{"formula": "Ca2Zn2CuAl", "sg": "Cmcm, orthorhombic", "xc": "OFR2", "remark": "doubtful: it includes the strain energy of another functional's geometry", "energy relative to the composition-weighted average of Ca2Zn3Al and Ca2Cu3Al in their P63/mmc forms [meV/atom]": 0.781}
{"formula": "Ca4Zn3Cu3Al2", "sg": "Pm, monoclinic", "xc": "r2SCAN+D4", "remark": "doubtful", "energy relative to the composition-weighted average of Ca2Zn3Al and Ca2Cu3Al in their P63/mmc forms [meV/atom]": -0.284}